{"compound": "H/Si(100)-(2×1) at 1 ML coverage (one H on each dimerized Si)", "system": "band of the symmetric N-C stretch of CH3 bonded to N (2 modes per cell) at the reacting site after the step Si-H* + HfCp(NMe2)3 → Si-Hf(C5H5)(NMe2)2* + HNMe2, A_cell = 1.2 nm²", "method": "rev-vdW-DF2", "remark": "not checked against measurements; the product may have lower forms", "IR band intensity per simulation cell (electric field along the surface normal) [km/mol]": 5.3}
{"compound": "(101) surface of α-cristobalite SiO₂ with 4.9 Q³ silanols/nm²", "system": "band of the Si-O stretch of OH bonded to Si (the lower in wavenumber of 2 such; one mode per cell) at the reacting site after the step O-H* + Mo(NtBu)2(NMe2)2 → O-Mo(NtBu)2(NMe2)* + HNMe2, A_cell = 1.6 nm²", "method": "r2SCAN+rVV10", "remark": "not checked against measurements; the product may have lower forms", "IR band intensity per simulation cell (electric field along the surface normal) [km/mol]": 34}
{"compound": "β-Si₃N₄(0001) with 6.0 NH₂/nm² and 6.0 NH/nm²", "system": "band of the symmetric N-H stretch of weakly hydrogen-bonded NH2 bonded to Si (5 modes per cell) at the reacting site before the step N-MoF5* + N2H4 → N-MoF4(NHNH2)* + HF (earlier: MoF6 binds at N-H and loses F as HF; one surface proton had also moved), A_cell = 1.5 nm²", "method": "r2SCAN+rVV10", "remark": "not checked against measurements", "IR band intensity per simulation cell (electric field along the surface normal) [km/mol]": 32}
{"compound": "amorphous InGaZnO₄ slab bearing 6.9 OH per square nanometer of surface", "system": "band of the O-H stretch of hydrogen-bonded OH bonded to Ga (one mode per cell) at the reacting site after the step O-H* + O-AlMe2* → (O)2AlMe* + CH4 (earlier: AlMe3 monomer binds at O-H and loses Me as CH4), A_cell = 1.2 nm²", "method": "rev-vdW-DF2", "remark": "not checked against measurements; one small patch, and a learned potential made the glass; the product may have lower forms", "IR band intensity per simulation cell (electric field along the surface normal) [km/mol]": 6.1}